Computed values

At the a learned potential, harmonic, on a structure that the potential relaxed and DFT didn't level, Fe3CoGa [R-3m] shows a lowest Γ-point optical phonon frequency from a machine-learned potential (negative if imaginary) of 111 1/cm, a highest Γ-point phonon frequency without LO-TO splitting (machine-learning potential) of 287 1/cm, a lowest vibrational wavenumber among modes that double the unit cell (machine-learned force field, negative when imaginary) of 56 1/cm, a largest imaginary phonon frequency from a machine-learning potential (given as negative, 0 if none) of 0 1/cm, a maximum phonon frequency (machine-learning potential) of 306 1/cm and a mean phonon frequency ⟨ω⟩ (MLIP) of 209 1/cm. At the a learned potential, harmonic, on a structure that the potential relaxed and DFT didn't level, Rb2PbSe2 [P21/c] shows a lowest Γ-point optical phonon frequency from a machine-learned potential (negative if imaginary) of 10 1/cm, a highest Γ-point phonon frequency without LO-TO splitting (machine-learning potential) of 177 1/cm, a lowest vibrational wavenumber among modes that double the unit cell (machine-learned force field, negative when imaginary) of 9 1/cm, a largest imaginary phonon frequency from a machine-learning potential (given as negative, 0 if none) of 0 1/cm, a maximum phonon frequency (machine-learning potential) of 179 1/cm and a mean phonon frequency ⟨ω⟩ (MLIP) of 87 1/cm. According to a learned potential, harmonic, on a structure that the potential relaxed and DFT didn't, Ru2O5 [C2/c, monoclinic] has a lowest Γ-point optical phonon frequency from a machine-learned potential (negative if imaginary) of 122 1/cm, a highest Γ-point phonon frequency without LO-TO splitting (machine-learning potential) of 748 1/cm, a lowest vibrational wavenumber among modes that double the unit cell (machine-learned force field, negative when imaginary) of 64 1/cm, a largest imaginary phonon frequency from a machine-learning potential (given as negative, 0 if none) of 0 1/cm, a maximum phonon frequency (machine-learning potential) of 748 1/cm and a mean phonon frequency ⟨ω⟩ (MLIP) of 404 1/cm.